Relaxed structures from a DFT study of Mg on Hf's site next to N on O's site in HfZrO4 (Pc); polar orthorhombic phase, Hf and Zr in alternate (001) planes, at a 3-fold site of O

They can include metastable forms, forms that only their symmetry keeps from distorting, and reference structures, such as a clean host or a free molecule. Many lattices were held, and may come from another functional. Learned potentials proposed many of the starting structures, and made any amorphous part.

A supercell with the defect (15 Hf, 1 Mg, 1 N, 63 O and 16 Zr atoms, charge -1), relaxed in r2SCAN:
96
Lattice="10.5309 0 -0.0159 -0.0154 5.0511 10.1562 5.2654 -10.1022 -0.008" pbc="T T T"
Hf 5.436 -8.931 0.01
Hf 8.1 -6.217 0.027
Hf 5.46 -3.867 0.02
Hf 8.077 -1.175 0.009
O 11.99 -5.226 1.236
O 6.677 -0.186 1.242
O 4.067 0.201 1.225
O 9.341 0.151 1.243
O 6.709 -5.254 1.303
O 4.069 -4.87 1.263
O 9.353 -4.849 1.263
O 1.436 -0.189 1.265
O 11.249 -7.923 1.624
O 13.874 -7.252 1.744
O 5.96 -7.934 1.822
O 8.651 -7.223 1.845
O 11.228 -2.857 1.759
O 3.33 -2.159 1.791
O 8.576 -2.182 1.824
O 5.957 -2.904 1.862
Zr 10.503 -6.251 2.488
Zr 5.076 -6.246 2.523
Zr 13.008 -3.825 2.53
Zr 10.365 -1.176 2.524
Zr 2.503 1.174 2.524
Zr 7.75 -3.888 2.568
Zr 5.108 -1.146 2.555
Zr 7.638 1.193 2.564
O 9.097 -5.081 3.823
O 11.721 -5.087 3.775
O 3.829 -4.853 3.82
O 6.531 -0.276 3.807
O 1.177 -0.152 3.821
O 3.786 0.118 3.754
O 9.093 0.208 3.816
O 6.418 -5.256 3.855
N 12.092 -7.673 4.175
O 10.595 -7.443 4.243
O 14.957 -7.292 4.314
O 12.416 -2.802 4.345
O 9.759 -2.23 4.308
O 7.249 -7.89 4.365
O 7.202 -2.935 4.419
O 4.537 -2.194 4.367
Hf 13.3 -6.186 5.058
Hf 5.403 -3.85 5.088
Hf 10.672 -3.862 5.074
Hf 8.035 -1.158 5.055
Hf 2.807 -1.137 5.076
Hf 10.683 1.172 5.057
Hf 7.935 -6.161 5.154
Mg 5.484 0.965 5.252
O 11.916 -5.244 6.31
O 9.276 -4.851 6.32
O 14.574 -4.852 6.337
O 11.922 -0.186 6.319
O 9.316 0.192 6.318
O 6.645 -5.22 6.373
O 6.703 -0.247 6.389
O 4.011 0.164 6.352
O 3.338 2.87 6.828
O 5.937 -2.886 6.915
O 11.202 -2.888 6.868
O 3.318 -2.183 6.884
O 8.589 -2.166 6.881
O 0.7 2.2 6.85
O 8.571 2.882 6.863
O 5.952 2.123 7.06
Zr 10.368 -6.276 7.59
Zr 15.602 -6.24 7.616
Zr 12.999 -3.867 7.588
Zr 7.729 -3.826 7.639
Zr 5.098 -1.153 7.609
Zr 10.355 -1.179 7.603
Zr 2.49 1.157 7.587
Zr 7.701 1.182 7.622
O 11.76 -5.274 8.865
O 6.464 -5.231 8.9
O 9.102 -4.884 8.864
O 14.368 -4.864 8.884
O 6.486 -0.206 8.941
O 11.753 -0.188 8.871
O 3.85 0.191 8.905
O 9.123 0.18 8.894
O 12.43 -2.859 9.363
O 4.54 -2.197 9.436
O 9.783 -2.205 9.402
O 1.901 2.202 9.404
O 9.791 2.851 9.418
O 7.184 -2.865 9.48
O 7.199 2.16 9.517
O 4.538 2.861 9.46
Hf 10.693 -3.905 10.08
Hf 13.342 -1.198 10.126
Hf 10.704 1.173 10.128
Hf 2.793 3.877 10.148

A supercell with the defect (15 Hf, 1 Mg, 1 N, 63 O and 16 Zr atoms, charge -1), relaxed in HSE06:
96
Lattice="10.5309 0 -0.0159 -0.0154 5.0511 10.1562 5.2654 -10.1022 -0.008" pbc="T T T"
Hf 5.435 -8.926 0.019
Hf 13.356 -6.259 -0.019
Hf 8.099 -6.222 0.04
Hf 5.457 -3.859 0.035
Hf 2.808 -1.181 0.001
Hf 8.075 -1.179 0.02
O 12.003 -5.216 1.245
O 9.359 0.132 1.244
O 4.081 0.187 1.231
O 6.726 -5.242 1.316
O 4.084 -4.886 1.272
O 9.368 -4.861 1.268
O 1.45 -0.178 1.271
O 6.69 -0.175 1.252
O 11.268 -7.904 1.606
O 13.893 -7.272 1.729
O 11.241 -2.841 1.744
O 5.974 -7.916 1.806
O 8.667 -7.243 1.83
O 3.345 -2.181 1.774
O 8.588 -2.199 1.812
O 5.969 -2.888 1.853
Zr 10.508 -6.251 2.49
Zr 5.076 -6.249 2.534
Zr 13.003 -3.822 2.544
Zr 10.362 -1.181 2.533
Zr 2.498 1.176 2.53
Zr 7.749 -3.884 2.581
Zr 5.106 -1.148 2.566
Zr 7.638 1.198 2.575
O 3.759 0.096 3.746
O 9.071 -5.105 3.821
O 11.692 -5.065 3.773
O 3.807 -4.868 3.825
O 6.516 -0.259 3.815
O 1.155 -0.137 3.823
O 9.078 0.193 3.817
O 6.397 -5.241 3.865
N 12.097 -7.649 4.139
O 10.629 -7.464 4.217
O 7.245 -7.877 4.344
O 14.953 -7.303 4.298
O 12.405 -2.785 4.325
O 9.744 -2.244 4.292
O 7.189 -2.923 4.406
O 4.527 -2.206 4.351
Hf 13.3 -6.197 5.071
Hf 10.668 -3.852 5.087
Hf 5.396 -3.842 5.102
Hf 8.027 -1.159 5.063
Hf 2.803 -1.143 5.086
Hf 10.677 1.175 5.066
Hf 7.92 -6.162 5.167
Mg 5.489 0.974 5.276
O 11.928 -5.229 6.314
O 9.284 -4.863 6.324
O 14.583 -4.863 6.347
O 11.931 -0.173 6.325
O 9.325 0.182 6.325
O 6.652 -5.204 6.387
O 6.714 -0.238 6.407
O 4.016 0.151 6.362
O 0.714 2.221 6.833
O 3.351 2.854 6.812
O 5.947 -2.868 6.905
O 11.215 -2.869 6.855
O 3.33 -2.202 6.868
O 8.6 -2.182 6.868
O 8.587 2.866 6.851
O 5.975 2.15 7.043
Zr 10.363 -6.276 7.597
Zr 15.602 -6.24 7.627
Zr 12.997 -3.865 7.596
Zr 5.091 -1.155 7.622
Zr 10.35 -1.18 7.612
Zr 2.487 1.159 7.593
Zr 7.698 1.187 7.638
Zr 7.726 -3.819 7.65
O 11.742 -5.261 8.867
O 6.447 -5.217 8.906
O 9.085 -4.895 8.867
O 14.351 -4.879 8.886
O 6.465 -0.19 8.949
O 11.734 -0.174 8.873
O 3.829 0.176 8.908
O 9.106 0.166 8.898
O 12.421 -2.847 9.345
O 4.529 -2.21 9.418
O 9.773 -2.218 9.385
O 1.891 2.214 9.385
O 4.528 2.847 9.439
O 9.781 2.838 9.402
O 7.174 -2.851 9.464
O 7.189 2.171 9.506
Hf 10.69 -3.899 10.09
Hf 10.703 1.179 10.136

A supercell with the defect (15 Hf, 1 Mg, 1 N, 63 O and 16 Zr atoms, charge -1), relaxed in PBEsol:
96
Lattice="10.5309 0 -0.0159 -0.0154 5.0511 10.1562 5.2654 -10.1022 -0.008" pbc="T T T"
Hf 5.437 -8.933 0.009
Hf 8.101 -6.218 0.029
Hf 5.461 -3.866 0.021
Hf 8.078 -1.176 0.01
O 11.991 -5.226 1.243
O 6.677 -0.184 1.249
O 9.344 0.147 1.247
O 4.066 0.2 1.232
O 6.708 -5.252 1.312
O 4.067 -4.869 1.271
O 9.353 -4.85 1.271
O 1.436 -0.189 1.273
O 11.251 -7.922 1.618
O 13.883 -7.257 1.737
O 5.965 -7.93 1.818
O 8.656 -7.228 1.842
O 11.233 -2.855 1.755
O 3.335 -2.163 1.789
O 8.582 -2.188 1.821
O 5.963 -2.898 1.859
Zr 5.073 -6.244 2.522
Zr 10.506 -6.248 2.487
Zr 13.005 -3.827 2.529
Zr 10.365 -1.176 2.522
Zr 2.5 1.175 2.523
Zr 7.747 -3.888 2.569
Zr 5.105 -1.142 2.551
Zr 7.635 1.196 2.563
O 9.095 -5.084 3.828
O 11.718 -5.084 3.779
O 3.828 -4.851 3.823
O 6.53 -0.271 3.809
O 1.176 -0.155 3.826
O 3.783 0.119 3.758
O 9.094 0.209 3.817
O 6.413 -5.255 3.86
N 12.085 -7.654 4.142
O 10.611 -7.448 4.229
O 14.953 -7.292 4.305
O 12.415 -2.805 4.339
O 9.758 -2.228 4.302
O 7.247 -7.891 4.359
O 7.202 -2.936 4.414
O 4.538 -2.188 4.361
Hf 13.302 -6.186 5.054
Hf 10.669 -3.861 5.075
Hf 5.401 -3.846 5.089
Hf 8.036 -1.156 5.052
Hf 2.803 -1.14 5.076
Hf 10.684 1.172 5.055
Hf 7.927 -6.159 5.159
Mg 5.473 0.957 5.252
O 11.914 -5.245 6.317
O 9.272 -4.853 6.329
O 14.572 -4.852 6.345
O 11.918 -0.186 6.327
O 9.313 0.191 6.324
O 6.64 -5.216 6.384
O 6.702 -0.252 6.401
O 4.003 0.16 6.367
O 0.704 2.205 6.847
O 3.34 2.864 6.826
O 5.94 -2.883 6.914
O 11.206 -2.885 6.866
O 3.323 -2.191 6.88
O 8.593 -2.171 6.876
O 8.576 2.877 6.856
O 5.959 2.132 7.054
Zr 10.363 -6.272 7.591
Zr 15.596 -6.239 7.615
Zr 12.995 -3.871 7.585
Zr 7.725 -3.825 7.64
Zr 5.094 -1.155 7.613
Zr 10.351 -1.178 7.602
Zr 2.484 1.155 7.59
Zr 7.697 1.181 7.623
O 11.758 -5.277 8.868
O 6.461 -5.234 8.904
O 9.099 -4.885 8.868
O 14.365 -4.865 8.887
O 6.483 -0.206 8.947
O 11.75 -0.189 8.874
O 3.847 0.19 8.911
O 9.12 0.179 8.898
O 12.43 -2.862 9.356
O 4.541 -2.197 9.429
O 9.783 -2.204 9.395
O 1.901 2.198 9.4
O 9.79 2.85 9.41
O 7.184 -2.867 9.474
O 7.2 2.157 9.511
O 4.537 2.862 9.453
Hf 10.693 -3.905 10.077
Hf 13.343 -1.201 10.125
Hf 10.703 1.172 10.128
Hf 2.793 3.876 10.148

A supercell with the defect (15 Hf, 1 Mg, 1 N, 63 O and 16 Zr atoms, charge -1), relaxed in RPBE:
96
Lattice="10.5309 0 -0.0159 -0.0154 5.0511 10.1562 5.2654 -10.1022 -0.008" pbc="T T T"
Hf 5.439 -8.934 0.001
Hf 8.101 -6.217 0.016
Hf 5.464 -3.87 0.006
Hf 8.078 -1.173 0
O 11.977 -5.235 1.232
O 6.663 -0.196 1.239
O 4.053 0.216 1.224
O 9.322 0.17 1.244
O 6.693 -5.266 1.295
O 4.053 -4.853 1.259
O 9.338 -4.838 1.264
O 1.421 -0.2 1.263
O 11.232 -7.934 1.639
O 5.954 -7.946 1.845
O 13.86 -7.239 1.766
O 11.218 -2.866 1.779
O 8.567 -2.171 1.844
O 3.318 -2.141 1.818
O 8.637 -7.209 1.869
O 5.948 -2.916 1.88
Zr 5.074 -6.243 2.509
Zr 10.497 -6.249 2.481
Zr 13.009 -3.829 2.518
Zr 10.361 -1.168 2.512
Zr 5.109 -1.145 2.54
Zr 2.509 1.171 2.517
Zr 7.748 -3.894 2.556
Zr 7.626 1.193 2.56
O 6.434 -5.277 3.842
O 9.117 -5.057 3.818
O 11.74 -5.104 3.767
O 3.846 -4.839 3.809
O 6.543 -0.293 3.792
O 1.197 -0.171 3.812
O 3.82 0.15 3.761
O 9.102 0.232 3.809
N 12.071 -7.691 4.194
O 10.571 -7.416 4.264
O 14.971 -7.276 4.326
O 9.785 -2.201 4.325
O 7.227 -2.96 4.433
O 12.44 -2.829 4.367
O 4.561 -2.171 4.384
O 2.005 2.186 4.393
Hf 13.297 -6.189 5.042
Hf 8.039 -1.159 5.044
Hf 10.69 1.171 5.046
Hf 7.951 -6.166 5.141
Hf 5.407 -3.856 5.075
Hf 10.674 -3.864 5.063
Hf 2.811 -1.135 5.064
Mg 5.458 0.947 5.214
O 11.903 -5.26 6.309
O 9.266 -4.844 6.319
O 14.561 -4.844 6.331
O 11.908 -0.203 6.316
O 9.3 0.203 6.314
O 6.635 -5.24 6.364
O 6.683 -0.258 6.374
O 3.996 0.177 6.351
O 3.33 2.877 6.848
O 5.925 -2.903 6.934
O 11.189 -2.903 6.891
O 3.308 -2.17 6.905
O 8.577 -2.156 6.902
O 0.688 2.183 6.873
O 8.558 2.888 6.875
O 5.933 2.105 7.083
Zr 10.369 -6.277 7.584
Zr 15.598 -6.239 7.604
Zr 12.996 -3.872 7.574
Zr 7.726 -3.835 7.624
Zr 5.096 -1.152 7.598
Zr 10.352 -1.174 7.592
Zr 2.486 1.151 7.578
Zr 7.695 1.173 7.605
O 11.775 -5.292 8.856
O 6.476 -5.249 8.888
O 9.114 -4.872 8.854
O 14.381 -4.849 8.874
O 6.501 -0.226 8.927
O 11.765 -0.204 8.862
O 3.865 0.207 8.897
O 9.135 0.197 8.883
O 12.45 -2.881 9.377
O 9.804 -2.182 9.417
O 1.921 2.179 9.421
O 9.811 2.873 9.432
O 7.205 -2.889 9.493
O 4.562 -2.174 9.454
O 7.222 2.137 9.529
O 4.558 2.885 9.484
Hf 10.695 -3.907 10.066
Hf 13.343 -1.196 10.116
Hf 10.705 1.172 10.12
Hf 2.793 3.88 10.14
